Within RPBE ΔSCF on r2SCAN+rVV10 geometries, a surface Ir atom (bonded to O and 9 Ir, and to Sn of the adsorbate; 1.2 Å below the adsorbate-free surface's top heavy atom; one of 3 alike) beside reacted SnCl4 (split into ClSn (on Ir) and 3 × Cl (on Ir)) on Ir(111), with a quarter layer of O in fcc hollows (2×2) (coverage 0.98 per nm²) (remark: its lab check passed, but had no case like this; other products may be lower) is found to have an Ir 4f7/2 binding energy (referenced to the Fermi level, calibrated to one measured line) of 60.62 eV and an Ir 4f7/2 binding energy shift relative to the substrate peak of -0.19 eV.

An Ir atom (in a molecule with no bond to the surface; bonded to 6 O) of intact adsorbed Ir(acac)3 on surface-hydroxylated (0001) α-Al$_2$O$_3$ (areal density of bridging OH = 15.3 nm⁻²) (coverage 0.73 × 10¹⁴ cm⁻²) was studied in r2SCAN ΔSCF on r2SCAN+rVV10 geometries (remark: its lab check passed, but had no case like this; its calibration, in a metal, may not carry over; less sure for a transition metal in a compound), where its binding energy E$_b$ of the iridium 4f7/2 level with respect to the vacuum level of the surface without adsorbates (calibrated to one measured line) equals 66.81 eV.